Computed values

PBEsol predicts that strontium copper oxide (Sr2Cu2O5) in P4/mmm has a max. atomic moment of 0.15 μB, a magnetic polarization J of 0.06 T, an absolute value of the spin polarization at EF of 33 % and an E(lowest non-FM order) − E(FM) of 5 meV per magnetic atom. r²SCAN gives vanadium tungsten carbide (VWC2) in P63/mmc a max. atomic moment of 0.72 μB, a magnetic polarization J of 0.00 T, an absolute value of the spin polarization at EF of 0.0 % and an E(lowest non-FM order) − E(FM) of -5 meV per magnetic atom. r²SCAN gives magnesium iron phosphide (MgFe6P4) in P-6m2 a max. atomic moment of 2.53 μB, a magnetic polarization J of 0.02 T, an absolute value of the spin polarization at EF of 1 % and an E(lowest non-FM order) − E(FM) of -37.6 meV per magnetic atom. r²SCAN gives manganese copper silicide (Mn3CuSi4) in R3 a max. atomic moment of 1.51 μB, a magnetic polarization J of 0.52 T, an absolute value of the spin polarization at EF of 31 % and an E(lowest non-FM order) − E(FM) of 25 meV per magnetic atom. r²SCAN gives the Mn-Ir-Al compound Mn2Ir2Al in P4/mmm a max. atomic moment of 3.85 μB, a magnetic polarization J of 0.02 T, an absolute value of the spin polarization at EF of 2 % and an E(lowest non-FM order) − E(FM) of -195 meV per magnetic atom. r²SCAN+U+rVV10 predicts that thallium tungsten chloride (TlWCl6) in P42/mmc (remark: the magnetic order is undecided) has a max. atomic moment of 0.63 μB, a magnetic polarization J of 0.05 T and an E(lowest non-FM order) − E(FM) of 0.0 meV per magnetic atom. r²SCAN+rVV10 predicts that Ba3Ca3GaBi2 in P-62m has a max. atomic moment of 0.07 μB, a magnetic polarization J of 0.03 T, an absolute value of the spin polarization at EF of 94 % and an E(lowest non-FM order) − E(FM) of 21 meV per magnetic atom. r²SCAN predicts that UTa4C5 in I4/m has a max. atomic moment of 0.43 μB, a magnetic polarization J of 0.00 T, an absolute value of the spin polarization at EF of 0.0 % and an E(lowest non-FM order) − E(FM) of -19 meV per magnetic atom. r²SCAN+rVV10 gives Cs2LiFe(CN)6 in Fm-3m (remark: the magnetic order is undecided) a max. atomic moment of 0.85 μB, a magnetic polarization J of 0.04 T and an E(lowest non-FM order) − E(FM) of 0.0 meV per magnetic atom. r²SCAN+rVV10 gives the V-Fe-Ni compound VFe3Ni4 in I4/mmm a max. atomic moment of 3.08 μB, a magnetic polarization J of 1.10 T and an absolute value of the spin polarization at EF of 62 %. r²SCAN predicts that the Lu-Mn-Ni-Cu compound LuMnNi3Cu in R3m has a max. atomic moment of 4.10 μB, a magnetic polarization J of 0.70 T, an absolute value of the spin polarization at EF of 46 % and an E(lowest non-FM order) − E(FM) of 27.4 meV per magnetic atom. r²SCAN predicts that NbCrSi in P-62m has a max. atomic moment of 2.36 μB, a magnetic polarization J of 0.58 T, an absolute value of the spin polarization at EF of 29 % and an E(lowest non-FM order) − E(FM) of 45 meV per magnetic atom. r²SCAN+U+rVV10 gives cryolite-type Na3MnF6 (remark: the magnetic order is undecided) a max. atomic moment of 3.29 μB, a magnetic polarization J of 0.38 T and an E(lowest non-FM order) − E(FM) of 0.0 meV per magnetic atom. r²SCAN predicts that the Li-Eu-Cu compound Li2EuCu2 in I4/mmm has a max. atomic moment of 6.82 μB, a magnetic polarization J of 0.87 T, an absolute value of the spin polarization at EF of 31 % and an E(lowest non-FM order) − E(FM) of 3 meV per magnetic atom. r²SCAN+U+rVV10 predicts that alpha-MoCl5 in C2/m has a max. atomic moment of 0.77 μB, a magnetic polarization J of 0.08 T and an E(lowest non-FM order) − E(FM) of 2 meV per magnetic atom. r²SCAN predicts that Mn3Ni8Sb5 in Pm-3m has a max. atomic moment of 3.92 μB, a magnetic polarization J of 0.67 T, an absolute value of the spin polarization at EF of 3 % and an E(lowest non-FM order) − E(FM) of 51 meV per magnetic atom.